Calculated properties

| Formula | Case | Theory | Remark | Initial-state ΔBE(In 1s) vs. the In mean in the defect-free film [eV] | ΔE<sub>B</sub>(In 1s, initial state) with respect to the same site in the defect-free cell [eV] |
|---|---|---|---|---|---|
| amorphous In-Ga oxide (In:Ga = 1:5) | In atom (bonded to 5 O; 3.88 Å from the defect) at interstitial H (charge -1; as H on metal; nearest metals Ga at 1.6 Å, Ga at 2.0 Å, Ga at 2.4 Å, In at 3.1 Å and Ga at 3.2 Å) | r2SCAN | not checked against measurements; a learned potential made the glass; usually not the lowest form at this charge; without the cell's charged background, about 0.2 eV higher per unit of positive charge; with the core hole its sign may differ | -0.04 | -0.05 |
| a-InGaZnO<sub>4</sub> (cooling rate 270 K/ps) | In atom (bonded to 6 O; 2.88 Å from the defect) at interstitial H (charge -1; as a hydroxyl; nearest metals Zn at 2.6 Å, Zn at 2.7 Å, Zn at 2.8 Å, In at 2.9 Å and In at 3.3 Å) | r2SCAN | not checked against measurements; a learned potential made the glass; metals trap two of the electrons, and in HSE06 such forms are almost never as stable as charge +1; includes a lasting rearrangement of the glass; without the cell's charged background, about 0.2 eV higher per unit of positive charge; with the core hole its sign may differ | -0.26 | 0.10 |